Computed values

Q: What does PBEsol give for a (11-20)-oriented surface of rhombohedral Ag2Cu2Al [R3m, #160] (7.0 Å thick film)?
A: The WF is 4.4 eV.

Q: What does PBE give for the (110) surface of HfTiSi4 [F222] (4.2 Å film) (remark: doubtful)?
A: The WF is 3.7 eV.

Q: What does PBEsol give for a (100) surface slab of Ti2Mo3 (around 13 Å thick, {211} surface in the parent cubic setting)?
A: The WF is 3.5 eV.

Q: What does PBEsol give for a (001)-oriented surface of monoclinic ordered CoGe0.5Si0.5 [P21, #4] (13.5 Å thick film)?
A: The WF is 4.6 eV.